rVV10 run on CaBa2Br6 [R-3m] (remark: without LO-TO splitting) finished: highest-frequency Γ mode without LO–TO splitting = 168 1/cm
r²SCAN run on Ga3AlN2As2 [R3m], on the lattice of Ga3AlN2P2 (remark: without LO-TO splitting) finished: highest-frequency Γ mode without LO–TO splitting = 729 1/cm
SevenNet-l3i5+D3(BJ) (machine-learned potential) run on RbGaSbH [P3m1] (remark: without LO-TO splitting) finished: highest-frequency Γ mode without LO–TO splitting = 1308 1/cm
GGA-PBEsol run on Ba2Cu2MnO2Se2 [I4/mmm] (remark: without LO-TO splitting) finished: highest-frequency Γ mode without LO–TO splitting = 412 1/cm